At the r2SCAN level, Na migration by the vacancy mechanism in IrAl (Pm-3m) (on Al's site, paired with a vacancy of Al) (remark: not checked against measurements; the ideal crystal is unstable in this method; an upper bound; activation energies built on it missed their lab check) shows a barrier to long-range 3D migration of 2.51 eV and a maximum saddle-point energy of the dopant-moving jumps, with the lowest dopant–vacancy pair as zero of 2.43 eV. At the PBEsol level, diffusion of the interstitial C along the coincidence interface of RuAl(110) with Ti(0001) (matched at 10:18 surface cells, rotated by 5.3°, Ti strained by -2.2% and -4.2%) (remark: the same calculation in r2SCAN missed its lab check; an idealized interface; the defect probably lies lower away from the interface) shows an activation energy for migration along [001] of 1.27 eV, an activation energy for migration along [1-10] of 1.27 eV, a lowest activation energy for migration along the boundary minus that in the bulk of -0.45 eV and a migration barrier in the easiest direction minus the bulk's, plus the segregation energy of -2.10 eV. According to RPBE on r2SCAN geometries, vacancy-mediated antimony diffusion in TiN (titanium nitride) (Fm-3m, cubic) (on N's site, paired with a vacancy of N) (remark: not checked against measurements; activation energies built on it missed their lab check) has a barrier to long-range 3D migration of 2.74 eV and a maximum saddle-point energy of the dopant-moving jumps, with the lowest dopant–vacancy pair as zero of 2.02 eV. At the optB86b-vdW on r2SCAN geometries level, Zn<sub>i</sub> diffusion in TaN (tantalum nitride) (P-6m2, hexagonal) (remark: not checked against measurements) shows an E<sub>m</sub> in the (001) plane of 2.86 eV, an upper-bound activation energy for migration in three dimensions of 4.39 eV and a formation energy of the highest transition state for Zn migration, referenced to bulk Zn of 12.36 eV. According to optB86b-vdW on r2SCAN geometries, Au<sub>i</sub> diffusion in NbSi<sub>2</sub> (niobium disilicide) (P6<sub>2</sub>22, hexagonal) (remark: not checked against measurements) has a barrier to long-range 3D migration of 1.05 eV and a formation energy of the highest transition state for Au migration, referenced to bulk Au of 4.99 eV. According to PBEsol on r2SCAN geometries, Pd<sub>i</sub> diffusion in IrSi (iridium monosilicide) (Pnma, orthorhombic) (axes b < a < c) (remark: not checked against measurements) has an E<sub>m</sub> along [010] of 1.32 eV, a barrier to long-range 3D migration of 2.20 eV, a formation energy of the highest transition state for Pd migration, referenced to bulk Pd of 3.12 eV, a relative energy of the true interstitial configuration, referenced to the most stable configuration with the atom on a host site of 0.43 eV and a migration barrier for purely interstitial diffusion, without occupying a host lattice site of 1.36 eV. At the optB86b-vdW on r2SCAN geometries level, Na migration by the interstitial mechanism in ZrB2 (P6/mmm) (remark: not checked against measurements) shows an E<sub>m</sub> in the (001) plane of 0.74 eV and a barrier to long-range 3D migration of 1.92 eV. According to r2SCAN, Hf migration by the vacancy mechanism in IrO2 (P42/mnm) (on Ir's site, paired with a vacancy of Ir) (remark: not checked against measurements; a structure wasn't relaxed in its final electronic state; activation energies built on it missed their lab check) has an E<sub>m</sub> along [001] of 4.89 eV, an upper-bound activation energy for migration in three dimensions of 4.98 eV and a maximum saddle-point energy of the dopant-moving jumps, with the lowest dopant–vacancy pair as zero of 2.95 eV. According to r2SCAN, vacancy-mediated cadmium diffusion in MoP (molybdenum phosphide) (P-6m2, hexagonal) (on Mo's site, paired with a vacancy of Mo) (remark: not checked against measurements; a structure wasn't relaxed in its final electronic state; a saddle isn't fully relaxed; activation energies built on it missed their lab check) has an E<sub>m</sub> in the (001) plane of 3.90 eV, an upper-bound activation energy for migration in three dimensions of 5.54 eV and a maximum saddle-point energy of the dopant-moving jumps, with the lowest dopant–vacancy pair as zero of 0.57 eV. According to PBEsol on r2SCAN geometries, vacancy-mediated palladium diffusion in HfN (hafnium nitride) (Fm-3m, cubic) (on N's site, paired with a vacancy of N) (remark: not checked against measurements; activation energies built on it missed their lab check) has a barrier to long-range 3D migration of 3.40 eV and a maximum saddle-point energy of the dopant-moving jumps, with the lowest dopant–vacancy pair as zero of 2.86 eV. At the RPBE on r2SCAN geometries level, vacancy-mediated silicon diffusion in Au (gold) (Fm-3m, cubic) (on Au's site, paired with a vacancy of Au) (remark: not checked against measurements; too small to resolve in some methods) shows a barrier to long-range 3D migration of 0.06 eV. According to r2SCAN, diffusion of the Si self-interstitial along the coincidence interface of B20 CoSi(001) with Ti(0001) (matched at 6:15 surface cells, rotated by 0°, Ti strained by 3.4% and -0.5%) (remark: this method missed its lab check; an idealized interface; metastable, as the host can rebuild around the defect; the host has moments that may be an artifact; not relaxed in its magnetic state; may depend on the cell's width; r2SCAN probably overstates its magnetism; the interface was relaxed in a higher electronic state) has an activation energy for migration along [100] of 2.69 eV. At the RPBE on r2SCAN geometries level, vacancy-mediated bismuth diffusion in Re (rhenium) (P6<sub>3</sub>/mmc, hexagonal) (on Re's site, paired with a vacancy of Re) (remark: not checked against measurements) shows a barrier to long-range 3D migration of 1.98 eV, a maximum saddle-point energy of the dopant-moving jumps, with the lowest dopant–vacancy pair as zero of 0.67 eV and a binding energy of the solute–vacancy pair (positive values mean binding) of 0.84 eV. At the optB86b-vdW on r2SCAN geometries level, Sn migration by the vacancy mechanism in Ni2Al3 (P-3m1) (starting from Sn on Ni's site and a vacancy of Ni, whose lowest pair has Sn moved to Al's site) (remark: not checked against measurements; an upper bound; activation energies built on it missed their lab check) shows an E<sub>m</sub> in the (001) plane of 2.48 eV, an upper-bound activation energy for migration in three dimensions of 2.80 eV and a maximum saddle-point energy of the dopant-moving jumps, with the lowest dopant–vacancy pair as zero of 1.93 eV. According to optB86b-vdW on r2SCAN geometries, Ta<sub>i</sub> diffusion in HfC (hafnium carbide) (Fm-3m, cubic) (remark: not checked against measurements) has a barrier to long-range 3D migration of 1.58 eV and a formation energy of the highest transition state for Ta migration, referenced to bulk Ta of 11.39 eV. According to optB86b-vdW on r2SCAN geometries, vacancy-mediated platinum diffusion in AlOs (Pm-3m, cubic) (on Al's site, paired with a vacancy of Al) (remark: not checked against measurements; a lower, disordered structure isn't counted; an upper bound; activation energies built on it missed their lab check) has a barrier to long-range 3D migration of 4.03 eV and a maximum saddle-point energy of the dopant-moving jumps, with the lowest dopant–vacancy pair as zero of 1.52 eV.